DFT results

Cs<sub>3</sub>NiO<sub>4</sub> in I-42m; r2SCAN+U; average volume per atom 24 Å^3/atom
SrLaO<sub>2</sub>Cl in Cmcm; r2SCAN+D3; calculated band-gap energy 3.6 eV
scheelite-type PbWO4 in I41/a; an optimally tuned hybrid (PBE-based); tuned short-range exact-exchange admixture 22.7 %; second central moment of the Wannier function used in the tuning procedure 1.14 Å²
Li<sub>2</sub>ZrTeO<sub>6</sub> in R3; HSE06; calculated band-gap energy 4.9 eV [experiment: band gap 4.06 eV]
YNiI in P-3m1; HSE06; calculated band-gap energy 0.0 eV
Ca<sub>2</sub>Zr<sub>5</sub>O<sub>12</sub> in P-1; r2SCAN; formation energy from the elements -3.6 eV atom⁻¹
gamma-copper monobromide in F-43m; DD-r2SCANH with spin-orbit coupling; calculated band-gap energy 2.6 eV [experiment: band gap 3.08 eV]
caesium tin iodide in Cmcm; r2SCAN with spin-orbit coupling; valence-band-edge spin splitting calculated with r²SCAN 0.000 meV; valence-band-edge Rashba constant calculated with r²SCAN 0.00 eV Å; r2SCAN spin splitting at the conduction band minimum 0.000 meV; Rashba parameter at the conduction band minimum (r2SCAN) 0.00 eV Å; valley splitting at the valence band maximum (r2SCAN) 0.000 meV